First-principles data

r2SCAN meta-GGA gives Se_P at the Au(001)/InP(001) interface (0.72 x 10^14 cm^-2) (remark: the reference site may not be converged; an idealized interface; this method failed its lab check on Si and Ge) an interfacial segregation energy relative to bulk InP of -0.64 eV.

r²SCAN with HSE06 band edges gives a Ti₂Ga contact on InAlP₂(110) (remark: this method failed its lab check) an n-type Schottky barrier of 0.80 eV and a p-type Schottky barrier of 1.43 eV.

r²SCAN+rVV10 gives P42/mnm MgF2(110) on C2/m Lu2Si2O7(010) an ideal work of separation of 1.13 J/m^2, a d_min (film–substrate) of 1.99 Å and a dipole-induced potential shift at the interface of 1.16 eV.

r²SCAN+rVV10 gives a CuPd(110) coating on Mo-ended CuAl2-type Mo₂B(001) an ideal work of separation of 4.49 J/m^2, an interfacial work of adhesion (bounded above by 2γ of the metal) of 3.90 J/m^2, an equilibrium wetting angle θeq of 0 ° and an interfacial distance of 2.23 Å.

r2SCAN meta-GGA gives a TiGe₂ contact on N-terminated diamond(111) an interfacial energy of 4.61 J/m^2.

r²SCAN+rVV10 with HSE06 band edges predicts that a film of tetragonal Cr₅B₃(101) on cubic CdS(110) (remark: this method failed a lab check: a barrier's change between two metals on one substrate) has an n-type Schottky barrier of 0.04 eV and a p-type Schottky barrier of 2.07 eV.

r²SCAN+rVV10 predicts that tetragonal WSi₂(001)/monoclinic Y₂Si₂O₇(110) has a d_min (film–substrate) of 1.75 Å and a dipole-induced potential shift at the interface of 1.82 eV.

r²SCAN+rVV10 gives tetragonal TaRu(101)/cubic KMgF₃(100) a d_min (film–substrate) of 2.11 Å and a dipole-induced potential shift at the interface of 1.61 eV.

r²SCAN+rVV10 with HSE06 band edges predicts that a film of cubic ZrRh₃(100) on orthorhombic Sb₂Se₃(100) (remark: this method failed a lab check: a barrier's change between two metals on one substrate) has an n-type Schottky barrier of 1.10 eV and a p-type Schottky barrier of 0.24 eV.

r²SCAN+rVV10 with HSE06 band edges predicts that a film of hexagonal InN(112̄0) on cubic CuBr(110) has a VBO (InN relative to CuBr) of -0.53 eV and a CBO (InN relative to CuBr) of -2.04 eV.

r²SCAN+rVV10 with HSE06 band edges gives a film of cubic ScAl₃(100) on tetragonal FeGa₃(001) (remark: this method failed a lab check: a barrier's change between two metals on one substrate) an n-type Schottky barrier of 0.57 eV and a p-type Schottky barrier of 0.35 eV.

r²SCAN+rVV10 gives a Sr(111) coating on Al-ended aluminium diboride-type AlB₂(0001) an interfacial distance of 2.79 Å.

r2SCAN meta-GGA gives a CaAl₂ contact on O-terminated diamond(100) an interfacial energy of -3.74 J/m^2.

HSE06 with r²SCAN's spin-orbit shift predicts that the 2D heterostructure arsenene/WSi₂N₄ has a calculated Eg(WSi₂N₄) of 2.730 eV and a calculated Eg(arsenene) of 2.117 eV.

r²SCAN+rVV10 gives cubic ThP(100)/cubic NbRh₃(100) an ideal work of separation of 3.68 J/m^2, a d_min (film–substrate) of 2.45 Å and a ΔΦ (ThP relative to NbRh₃) of -1.80 eV.

r²SCAN+rVV10 gives cubic TmIn₃(100)/tetragonal Ni₃P(110) an ideal work of separation of 2.48 J/m^2, a d_min (film–substrate) of 2.53 Å and a ΔΦ (TmIn₃ relative to Ni₃P) of -1.30 eV.